First-principles data

[hybrid DFT (HSE06)] N vacancy plus F close to the interface between Si3N4 and a polar face of GaN, 1.4 Å deep in GaN, interface 1, Ga-face (0001) GaN/Si3N4 (remark: one site in one model; not checked against measurements): energy gain on capture of a free F atom (positive if bound) without change of the charge state +2 = 6.18 eV, energy gain on capture of a free F atom (positive if bound) without change of the charge state +1 = 3.60 eV, energy gain on capture of a free F atom (positive if bound) without change of the charge state 0 = 4.31 eV, binding energy relative to an isolated F atom (positive if bound) with the Fermi level at the valence band maximum of GaN = 5.65 eV, F binding energy E_b (free-atom reference, positive if bound, E_F at GaN midgap) = 4.93 eV